Calculated properties

In substituting for Cd (site 1 of 3) in Cd3ZnTe4 (Pm) (1 in 12) was studied in r²SCAN (remark: doubtful: the moment doesn't fit the electron count, so bands are partly filled on this k-mesh), where its total spin magnetic moment of the cell equals 0.750 μ_B and its largest atomic spin magnetic moment equals 0.162 μ_B.
As substituting for O in corundum-type In2O3 (R-3c) (1 in 24) was studied in r²SCAN, where its total spin magnetic moment of the cell equals 1 μ_B and its largest atomic spin magnetic moment equals 0.382 μ_B.